First-principles data

CdZnTe₂ (P4̄m2, No. 115) by r²SCAN+rVV10 -> Cd-projected ⟨ω_ph⟩ 99 cm⁻¹, Zn-projected ⟨ω_ph⟩ 133 cm⁻¹, Te-projected ⟨ω_ph⟩ 112 cm⁻¹
α-CoV₂O₆ (C2/m, No. 12) by r²SCAN+U -> Co-projected ⟨ω_ph⟩ 179 cm⁻¹, V-projected ⟨ω_ph⟩ 383 cm⁻¹, O-projected ⟨ω_ph⟩ 446 cm⁻¹
Sb4Te3Se3 (Cm) by r²SCAN+rVV10 -> DOS-weighted average phonon frequency ω_av 97 cm⁻¹, Debye temperature from the mean phonon frequency 186 K, maximum phonon gap 0 cm⁻¹, zero-point energy 18.1 meV/atom, isochoric specific heat capacity (298 K) 0.221 J/g·K
Co(HSeO₃)₂·2H₂O (P2₁/c, No. 14) by r²SCAN+U+rVV10 -> Co-projected ⟨ω_ph⟩ 203 cm⁻¹, H-projected ⟨ω_ph⟩ 1664 cm⁻¹, Se-projected ⟨ω_ph⟩ 246 cm⁻¹, O-projected ⟨ω_ph⟩ 425 cm⁻¹
LiGaI₃ (P2₁/m, No. 11) by r²SCAN+rVV10 -> Li-projected ⟨ω_ph⟩ 181 cm⁻¹, Ga-projected ⟨ω_ph⟩ 164 cm⁻¹, I-projected ⟨ω_ph⟩ 74 cm⁻¹
Zn3Sn2O7 (Cmc21) by r²SCAN -> Zn-projected ⟨ω_ph⟩ 177 cm⁻¹, Sn-projected ⟨ω_ph⟩ 211 cm⁻¹, O-projected ⟨ω_ph⟩ 447 cm⁻¹
Sr3CaCu2O6 (Cm) by r²SCAN -> Sr-projected ⟨ω_ph⟩ 155 cm⁻¹, Ca-projected ⟨ω_ph⟩ 202 cm⁻¹, Cu-projected ⟨ω_ph⟩ 224 cm⁻¹, O-projected ⟨ω_ph⟩ 358 cm⁻¹
CuFe₂(AsO₄)₂(OH)₂ (P1̄, No. 2) by r²SCAN+U -> Cu-projected ⟨ω_ph⟩ 207 cm⁻¹, Fe-projected ⟨ω_ph⟩ 251 cm⁻¹, H-projected ⟨ω_ph⟩ 1657 cm⁻¹, As-projected ⟨ω_ph⟩ 328 cm⁻¹, O-projected ⟨ω_ph⟩ 461 cm⁻¹
gamma-MoC by r²SCAN -> Mo-projected ⟨ω_ph⟩ 278 cm⁻¹, C-projected ⟨ω_ph⟩ 595 cm⁻¹
Sr₃TeO₆ (P2₁/c, No. 14) by r²SCAN -> Sr-projected ⟨ω_ph⟩ 142 cm⁻¹, Te-projected ⟨ω_ph⟩ 260 cm⁻¹, O-projected ⟨ω_ph⟩ 407 cm⁻¹
TaCo₂B₄ (Immm, No. 71) by r²SCAN -> Ta-projected ⟨ω_ph⟩ 184 cm⁻¹, Co-projected ⟨ω_ph⟩ 243 cm⁻¹, B-projected ⟨ω_ph⟩ 613 cm⁻¹
SrZn₂Sb₂ (P3̄m1, No. 164) by r²SCAN+rVV10 -> DOS-weighted average phonon frequency ω_av 114 cm⁻¹, Debye temperature from the mean phonon frequency 219 K, maximum phonon gap 0 cm⁻¹, zero-point energy 21.3 meV/atom, isochoric specific heat capacity (298 K) 0.262 J/g·K
Ba₂Sb₂O₅ (P2₁/c, No. 14) by r²SCAN -> Ba-projected ⟨ω_ph⟩ 97 cm⁻¹, Sb-projected ⟨ω_ph⟩ 162 cm⁻¹, O-projected ⟨ω_ph⟩ 341 cm⁻¹
Li3P7 (P212121) by r²SCAN -> Li-projected ⟨ω_ph⟩ 264 cm⁻¹, P-projected ⟨ω_ph⟩ 283 cm⁻¹
AgHgSI (Pmma, No. 51) by r²SCAN+rVV10 -> Ag-projected ⟨ω_ph⟩ 64 cm⁻¹, Hg-projected ⟨ω_ph⟩ 68 cm⁻¹, S-projected ⟨ω_ph⟩ 264 cm⁻¹, I-projected ⟨ω_ph⟩ 70 cm⁻¹
Heusler CeCu₂In by r²SCAN -> Ce-projected ⟨ω_ph⟩ 121 cm⁻¹, Cu-projected ⟨ω_ph⟩ 96 cm⁻¹, In-projected ⟨ω_ph⟩ 106 cm⁻¹
Bi₄Ti₃O₁₂ (Cc, No. 9) by r²SCAN -> Bi-projected ⟨ω_ph⟩ 95 cm⁻¹, Ti-projected ⟨ω_ph⟩ 321 cm⁻¹, O-projected ⟨ω_ph⟩ 389 cm⁻¹
In₆WO₁₂ (R3̄, No. 148) by r²SCAN -> In-projected ⟨ω_ph⟩ 166 cm⁻¹, W-projected ⟨ω_ph⟩ 182 cm⁻¹, O-projected ⟨ω_ph⟩ 432 cm⁻¹
3R-AgCrO₂ by r²SCAN+U -> Ag-projected ⟨ω_ph⟩ 125 cm⁻¹, Cr-projected ⟨ω_ph⟩ 325 cm⁻¹, O-projected ⟨ω_ph⟩ 487 cm⁻¹
spinel Co₃Se₄ (Fd3̄m, No. 227) by r²SCAN -> Co-projected ⟨ω_ph⟩ 221 cm⁻¹, Se-projected ⟨ω_ph⟩ 178 cm⁻¹
rock-salt PbTe by r²SCAN+rVV10 -> Pb-projected ⟨ω_ph⟩ 54 cm⁻¹, Te-projected ⟨ω_ph⟩ 84 cm⁻¹
VAl₁₀ (Fd3̄m, No. 227) by r²SCAN -> V-projected ⟨ω_ph⟩ 281 cm⁻¹, Al-projected ⟨ω_ph⟩ 242 cm⁻¹
K2Li(NH2)3 (P42/m) by r²SCAN -> K-projected ⟨ω_ph⟩ 119 cm⁻¹, Li-projected ⟨ω_ph⟩ 371 cm⁻¹, N-projected ⟨ω_ph⟩ 376 cm⁻¹, H-projected ⟨ω_ph⟩ 1522 cm⁻¹
OsSbTe (P2₁/c, No. 14) by r²SCAN -> Os-projected ⟨ω_ph⟩ 152 cm⁻¹, Sb-projected ⟨ω_ph⟩ 155 cm⁻¹, Te-projected ⟨ω_ph⟩ 166 cm⁻¹